Computed values

Within GGA-PBEsol, ZnSnN2 (R-3m) is found to have a crystal density of 7.940 g/cc, a mean nearest-neighbor separation of 2.218 Å, an a-axis lattice constant of 3.160 Å, a c-axis lattice parameter of 15.39 Å and a mean Sn-site bond distance (CN = 6) of 2.205 Å.